Simulation summary

formula  space group  functional  result
Ca$_{4}$Al$_{5}$  P6$_{3}$/mmc, #194  r2SCAN  imaginary dielectric function ε$_{2}$ (interband only) at 0.5 eV 50; imaginary dielectric function ε$_{2}$ (interband only) at 0.75 eV 44; imaginary dielectric function ε$_{2}$ (interband only) at 1 eV 30; imaginary dielectric function ε$_{2}$ (interband only) at 1.25 eV 29; imaginary dielectric function ε$_{2}$ (interband only) at 1.5 eV 25; imaginary dielectric function ε$_{2}$ (interband only) at 2 eV 21
Co$_{4}$RhS$_{8}$  C2/m, #12  r2SCAN  imaginary dielectric function ε$_{2}$ (interband only) at 3 eV 12; imaginary dielectric function ε$_{2}$ (interband only) at 5 eV 6.8